Crystal; Space group; Case; Method; Remark; Result; measured
Bi2NiO6(001) surface; P4_2/mnm; film 14.7 angstroms in thickness; DFT-HSE06; -; magnetic moment 0.1 μB per atom; -
Pd5AuAs; P4/mmm; Zn substituting for Pd (11-fold site), 1 in 20; r²SCAN+SOC; -; density of states within about 0.4 eV of the Fermi level 0.467 states/eV per atom; -
Ge3Mo2Nb4Si; Amm2; -; PET-OMat-S (machine-learned potential); -; volume 16 Å³ per atom; -
La3N6Ta2(101) surface; I4/mmm; film 11.9 angstroms in thickness; DFT-PBEsol; -; density of states within about 0.2 eV of the Fermi level 0.177 states/eV per atom; -
Au2CaZn5(010) surface; Immm; film 11.1 angstroms in thickness; vdW-DF-C09; -; work function 3.5 eV; -
Cs2I6NaV; P-3m1; neutral Na self-interstitial, 30-atom simulation cell, with respect to the elemental phases; PET-OMat-S (machine-learned potential); -; formation energy -1.4 eV; -
Ag7Rh; Fm-3m; -; DFT (LDA); -; density of states within about 0.4 eV of the Fermi level 0.468 states/eV per atom; -
m-zirconia(110) surface; -; film 3.6 angstroms in thickness; DFT-HSE06; -; ionization energy 7.5 eV; -
NpCo2Si2; I4/mmm; -; DFT-PBEsol; not the ground state; "lattice constant a 3.805 Å; lattice constant c 9.722 Å"; a = 3.877, c = 9.732 Å (ThCr2Si2 type)
B4UW; Cmmm; Sr replacing U, 1/4 substitution; DFT-PBEsol; -; substitution energy 1.9 eV; -
GaGeRu4Zn2; P4/mmm; -; rev-vdW-DF2; -; density of states within about 0.4 eV of the Fermi level 1.008 states/eV per atom; -
CrMoNi12Pt2; Cmmm; -; DFT-HSE06; -; calculated band gap 0.0 eV; -